Calculations on Pt in place of one Al atom in the top plane of the Al-terminated NiAl(100) surface with RPBE on rescaled rev-vdW-DF2 geometries (remark: the same calculation in rev-vdW-DF2 missed its lab check on pure metals; the clean slab may be magnetic) yield a ΔE$_{sub}$ (Pt from Pt(s), Al to Al(s)) of -0.94 eV. Calculations on the gas-phase ligand exchange MnCp2 + Al(CH3)3 → Mn(CH3)Cp + Al(CH3)2Cp with collision-limit rate theory on ωB97M-V//ωB97X-D3(BJ) (remark: not checked against measurements; no saddle was found, and the real rate may be far lower; a ground state's spin is unsure) yield an upper-bound log₁₀[k$_{∞}$(100 °C)/(cm³ molec⁻¹ s⁻¹)] of -17.7, an upper-bound log₁₀[k$_{∞}$(200 °C)/(cm³ molec⁻¹ s⁻¹)] of -15.8, an upper-bound log₁₀[k$_{∞}$(300 °C)/(cm³ molec⁻¹ s⁻¹)] of -14.6 and an upper-bound log₁₀[k$_{∞}$(400 °C)/(cm³ molec⁻¹ s⁻¹)] of -13.8. With LAK on r2SCAN geometries, we obtain for an O atom (bonded to 2 Ga and 1 Zn; to 2 Ga and 2 Zn without the defect; 2.36 Å from the defect) at an O vacancy (charge 0; the missing O was bonded to 1 In and 2 Ga; nearest metals In at 1.3 Å, Ga at 1.8 Å, Ga at 2.4 Å, In at 3.3 Å and Zn at 3.5 Å) in a-InGaZnO (In:Ga:Zn = 2:3:1) (remark: such values missed their lab check; a learned potential made the glass) a C_Q(¹⁷O) of 4.60 MHz. With LAK with a full core hole on r2SCAN geometries, we obtain for an O atom (neighbours Ga at 1.80 Å (which has 4 O), Ga at 1.87 Å (4 O), Ga at 2.07 Å (5 O)) in amorphous gallium zinc oxide with an atomic Ga:Zn ratio of 2:1 (defect-free, quenched sample 5, rearranged to a lower form, 1 eV broadening, energy scale calibrated to ZnO's measured peak) (remark: such values missed their lab check; a learned potential made the glass) an O K-edge absorption threshold (taken at a cross-section of 0.25 Mb) of 532.27 eV, an O K-edge absorption centroid position in the 528–548 eV window of 538.71 eV, an energy of the 1st of 3 peaks in the oxygen K-edge X-ray absorption spectrum of 534.0 eV, an O K-edge absorption peak energy (2nd of 3 peaks) of 536.1 eV and an O K-edge XANES peak position (peak 3 of 3) of 538.9 eV.